Task: estimate the SG4 result for Ba3AsPS8 (space group P3m1, #156).
Answer: energy at which optical absorption first reaches 10 per micrometre 3.067 eV, 589 nm reflectivity 21.16 %, index of refraction at 589 nm 2.699, optical constant k at λ = 589 nm 0.096, index of refraction at 193 nm 2.206 and optical constant k at λ = 193 nm 1.817